Calculations on Fe3Co2Pt7Ni2 (No. 123) with LDA yield a density of states within about 0.4 eV of the Fermi level of 1.229 states/eV per atom, a spin polarisation near the Fermi level of -23.88 % and a largest spin moment on one atom of 2.722 μB. With PBEsol, we obtain for As substituting for Si in Mg3Si2 (P4/mbm) (1 in 16) a density of states within about 0.4 eV of the Fermi level of 0.313 states/eV per atom.